Calculated properties

Within r2SCAN meta-GGA, P substituting for Al at the coincidence interface of RuAl(110) with Si-terminated 3C-SiC(111) (one solute atom per 1.64 nm², matched at 13:20 surface cells, rotated by 16.1°, SiC strained by 0.8% and -1.3%) (remark: not checked against measurements; an idealized interface, with no sites tried inside the SiC; the host has moments that may be an artifact) is found to have a surface segregation energy of a substitutional solute from bulk RuAl onto the RuAl fracture surface (< 0 when bound) of -0.68 eV.

the gas-phase dissociative ionization e⁻ + ZrCl3(SMe) → ZrCl2(SMe) + Cl⁺ + 2 e⁻ was studied in CCSD(T)//ωB97X-D3(BJ) (remark: not checked against measurements), where its thermodynamic threshold (T = 0 K) equals 17.90 eV.

gaseous S(OH)2⁻ (doublet, anion of: dihydroxosulfur) was studied in ωB97X-D3(BJ) (remark: the ion is at best metastable), where its energy of zero-point vibrations equals 0.703 eV, its minimum harmonic frequency ω_min equals 181 cm-1 and its highest harmonic frequency equals 3860 cm-1.

the surface reaction Ta(NH)Cl5* → TaCl5* + NH* on the N termination of ε-phase TaN(10-11) was studied in optB88-vdW//rev-vdW-DF2 (remark: this method puts whole depositions too far uphill), where its energy change of the surface reaction, each species adsorbed on its own equals -1.23 eV.

a shorted PbTiO3-based FeCAP (P4mm phase, (001) orientation) with Ir(001) electrodes (17 cation planes thick, ending in PbO, fcc Ir strained to fit the film, abrupt single-domain model) was studied in HSE06 band edges on the r²SCAN+rVV10 line-up (remark: this method missed its lab check), where its electron barrier height for polarization directed away from the interface equals 1.29 eV, its electron Schottky barrier height with polarization pointing toward the interface equals 1.49 eV, its hole injection barrier at the electrode from which the polarization points away equals 1.67 eV and its p-type SBH (polarization into the interface) equals 1.46 eV.

Within CCSD(T)//ωB97X-D3(BJ), dissociative ionization of gaseous SiF2ClI into SiF2Cl + I⁺ + 2 e⁻ by electron impact (remark: not checked against measurements) is found to have a thermodynamic threshold (T = 0 K) of 13.53 eV.

Within r²SCAN+rVV10, C2H6 on the bare Y2O3(111) surface, bixbyite structure (coverage 0.52 per nm², intact) is found to have a Bader charge on the adsorbate (net, positive for electron loss) of -0.03 e and an adsorption-induced vacuum level shift of -0.17 eV.

the gas-phase dissociative electron attachment e⁻ + Cu(acac)(PF3) → Cu(PF3) + acac⁻ (acac: acetylacetonato) was studied in PBE0-D3(BJ)//ωB97X-D3(BJ) (remark: not checked against measurements), where its thermodynamic threshold (T = 0 K) equals 1.70 eV.

gaseous InHCl2 (name: dichlorohydridoindium) was studied in ωB97X-D3(BJ), where its charge on the In atom from Hirshfeld population analysis (HPA) equals 0.61 e, its charge on the H atom from Hirshfeld population analysis (HPA) equals -0.09 e and its Hirshfeld (stockholder) charge of each Cl atom equals -0.26 e.

BF3 adsorbed on TiN(111), with a full layer of NH in the places of the next N (coverage 1.08 per nm², intact) was studied in r²SCAN+rVV10 (remark: not checked against measurements; an idealized termination), where its E_ads (negative for stable adsorption) equals -0.87 eV.

the H2O(a) + O(a) → 2 OH(a) step at the copper (111) surface was studied in harmonic transition-state theory on rev-vdW-DF2 (remark: this method missed its lab check on barriers), where its 300 °C reverse rate constant per site at unit coverages, log10(k/s⁻¹) equals 9.3.

Within ωB97M-V//ωB97X-D3(BJ), the gas-phase dissociative electron attachment e⁻ + ZnMeCl → ZnMe + Cl⁻ (remark: not checked against measurements) is found to have a thermodynamic threshold (T = 0 K) of 1.12 eV.

the reaction Zn(N(CH3)2)(C2H5)* → Zn(C2H5)* + N(CH3)2* on W(110) was studied in rev-vdW-DF2 (remark: this method puts whole depositions too far uphill), where its energy change of the surface reaction, each species adsorbed on its own equals -0.50 eV.

Within HSE06 band edges on the r²SCAN+rVV10 line-up, a shorted capacitor of polar (Pca21) Hf0.5Zr0.5O2 (001) between W(110) electrodes (8 cation planes thick, ordered alloy, bcc W strained to fit the film, abrupt single-domain model, polarization counted from cubic fluorite, with 1/2 O added for each outermost cation at its top interface, polarized away from the top interface) (remark: this method missed its lab check) is found to have an electron barrier height for polarization directed away from the interface of 2.14 eV, an electron Schottky barrier height with polarization pointing toward the interface of 2.33 eV, a hole injection barrier at the electrode from which the polarization points away of 3.63 eV and a p-type SBH (polarization into the interface) of 3.44 eV.

the gas-phase ligand exchange IrH(CO)4 + SiH2Cl2 → IrCl(CO)4 + SiH3Cl was studied in r²SCAN-D4//ωB97X-D3(BJ) (remark: not checked against measurements; part of the path wasn't followed, so the barrier may be higher), where its 298 K activation enthalpy for the singlet channel measured from the separated-reactant asymptote equals 178.6 kJ mol⁻¹.

An In atom (bonded to 6 O at 2.10 to 2.31 Å) in amorphous multicomponent oxide with In, Ga and Zn cations in a mole ratio of 5:1:3 (defect-free, quenched sample 3) was studied in HSE06 on r²SCAN geometries (remark: such values missed their lab check, which had only other elements; a learned potential made the glass), where its C_Q(¹¹⁵In) equals -237 MHz.